Computed values

[DFT-HSE06] CaRuGa2 (R-3m): average DOS within approximately ±0.2 eV of the Fermi level = 0.374 states/eV per atom, mean carrier speed at the Fermi energy = 6.682 10⁵ m/s
[rVV10] In2GaTeSe2 (Cm, no. 8), freestanding sheet, 1-layer slab: formation energy per atom = -0.3 eV/atom
[PET-OMat-S (machine-learned potential)] Ga8AsN7 (Fm-3m, no. 225): mean atomic volume = 11 Å³ per atom
[DFT-HSE06] RuPt8 (110) (I4/mmm, no. 139), t_film = 5.9 Å: average DOS within approximately ±0.2 eV of the Fermi level = 0.975 states/eV per atom
[DFT-r2SCAN] VMoTaO6 (P-421m, no. 113): average DOS within approximately ±0.4 eV of the Fermi level = 0.310 states/eV per atom
[DFT-r2SCAN] RhCo4 (I4/mmm): average DOS within approximately ±0.2 eV of the Fermi level = 0.788 states/eV per atom, DOS spin polarization near E_F = -62.84 %, modulus of rigidity (Hill average) = 100.3 GPa, Hill Young's modulus E_H = 259.2 GPa, elastic stiffness c11 = 364.6 GPa, elastic stiffness c12 = 97.18 GPa
[DFT (LDA)] LaCoC (P42/mmc, no. 131), neutral Co monovacancy (V_Co), relative to the pure elements, supercell of 24 atoms (remark: doubtful: it includes the strain energy of another functional's geometry): E_form = 2.5 eV
[DFT-HSE06] Mg4LaCu (P-62m), Sn substituting for Mg (next to 2 Cu, 2 La and 8 Mg), 1 in 24 (remark: doubtful): ΔE_sub = -1.2 eV